DFT results

We ran HSE06 on interstitial H near the interface of HfO2 on Ge(001) (1.2 Å into the Ge from interface 2, the lower (001) face of Ge against HfO2, bonded to 1 O at charge +1, bonded to 1 O at charge -1) (remark: one site in one model; a metastable level; includes a wider rearrangement of the stack; the H stays a proton, with its electrons on the stack's own atoms; its depth differs with its charge; this method missed its lab check; includes rebonding) and found that its charge transition level above the Ge VBM for 0 → -1, at the fixed geometry of the initial charge state is 0.76 eV, its lattice relaxation energy following the vertical 0 → -1 transition is 0.51 eV, its charge transition level above the Ge VBM for -1 → 0, at the fixed geometry of the initial charge state is 0.14 eV, its lattice relaxation energy following the vertical -1 → 0 transition is 0.11 eV and its mass-weighted displacement ΔQ between charge states 0 and -1 is 7.9 amu^½ Å. We ran HSE06 on interstitial H in the GeO₂/Ge(111) interface region (interface 1, 2.9 Å deep in Ge, 1 bonded Ge neighbours when charged +1, 1 when charged -1) (remark: one site in one model; this method missed its lab check; includes rebonding) and found that its charge transition level above the Ge VBM for 0 → -1, at the fixed geometry of the initial charge state is 0.85 eV, its lattice relaxation energy following the vertical 0 → -1 transition is 0.52 eV, its charge transition level above the Ge VBM for -1 → 0, at the fixed geometry of the initial charge state is -0.09 eV, its lattice relaxation energy following the vertical -1 → 0 transition is 0.42 eV and its mass-weighted displacement ΔQ between charge states 0 and -1 is 9.0 amu^½ Å.